Cd3GeN (Pm-3m) / PET-OMat-S (machine-learned potential) / polycrystalline longitudinal elastic wave velocity v_l 3.200 km s⁻¹ / v_t (polycrystal) 0.793 km s⁻¹ / Debye characteristic temperature from elastic data 99.59 K
La2ZnSi (Fm-3m) / MACE-MPA-0 (machine-learned potential) / polycrystalline longitudinal elastic wave velocity v_l 3.476 km s⁻¹ / v_t (polycrystal) 1.566 km s⁻¹ / Debye characteristic temperature from elastic data 178.3 K
CrMoRu (No. 74) / HSE12s / polycrystalline longitudinal elastic wave velocity v_l 6.616 km s⁻¹ / v_t (polycrystal) 3.432 km s⁻¹ / Debye characteristic temperature from elastic data 480.8 K
WMoPtAl (No. 216) / EAM (force field) / polycrystalline longitudinal elastic wave velocity v_l 4.594 km s⁻¹ / v_t (polycrystal) 2.103 km s⁻¹ / Debye characteristic temperature from elastic data 277.2 K
half-Heusler sodium zinc antimonide (No. 216) / PBEsol / polycrystalline longitudinal elastic wave velocity v_l 3.953 km s⁻¹ / v_t (polycrystal) 2.304 km s⁻¹ / Debye characteristic temperature from elastic data 268.9 K
BaRuIn3 (Pm-3m) / SevenNet-0 (machine-learned potential) / polycrystalline longitudinal elastic wave velocity v_l 3.635 km s⁻¹ / v_t (polycrystal) 1.521 km s⁻¹ / Debye characteristic temperature from elastic data 166.8 K
GaAlB₂As₃P (No. 6) / PET-OMat-S (machine-learned potential) / polycrystalline longitudinal elastic wave velocity v_l 6.263 km s⁻¹ / v_t (polycrystal) 3.727 km s⁻¹ / Debye characteristic temperature from elastic data 468.5 K
Y₂Sc₂SeS₃ (No. 6) / PBEsol / polycrystalline longitudinal elastic wave velocity v_l 6.116 km s⁻¹ / v_t (polycrystal) 3.520 km s⁻¹ / Debye characteristic temperature from elastic data 431.7 K
cubic antiperovskite Sr₃SiO / LDA / polycrystalline longitudinal elastic wave velocity v_l 5.244 km s⁻¹ / v_t (polycrystal) 3.214 km s⁻¹ / Debye characteristic temperature from elastic data 365.8 K
HfTaNi₄Si₄ (No. 65) / HSEsol / polycrystalline longitudinal elastic wave velocity v_l 5.997 km s⁻¹ / v_t (polycrystal) 3.091 km s⁻¹ / Debye characteristic temperature from elastic data 441.8 K
Y₂Pt₂In (No. 71) / PBEsol / polycrystalline longitudinal elastic wave velocity v_l 3.973 km s⁻¹ / v_t (polycrystal) 1.910 km s⁻¹ / Debye characteristic temperature from elastic data 230.3 K
ZrTaRu2 (Fm-3m) / MACE-MPA-0 (machine-learned potential) / polycrystalline longitudinal elastic wave velocity v_l 4.511 km s⁻¹ / v_t (polycrystal) 1.788 km s⁻¹ / Debye characteristic temperature from elastic data 235.3 K
Zr₆PtBiSb (No. 174) / PBEsol / polycrystalline longitudinal elastic wave velocity v_l 4.779 km s⁻¹ / v_t (polycrystal) 2.625 km s⁻¹ / Debye characteristic temperature from elastic data 312.2 K
Li₄Ag₃AuS₄ (No. 12) / PBEsol / polycrystalline longitudinal elastic wave velocity v_l 3.429 km s⁻¹ / v_t (polycrystal) 1.571 km s⁻¹ / Debye characteristic temperature from elastic data 199.2 K
MoNiAl (No. 187) / PBEsol / polycrystalline longitudinal elastic wave velocity v_l 6.014 km s⁻¹ / v_t (polycrystal) 2.763 km s⁻¹ / Debye characteristic temperature from elastic data 391.0 K
RhBiS (No. 198) / PET-OMAD-S (machine-learned potential) / polycrystalline longitudinal elastic wave velocity v_l 4.570 km s⁻¹ / v_t (polycrystal) 2.496 km s⁻¹ / Debye characteristic temperature from elastic data 310.3 K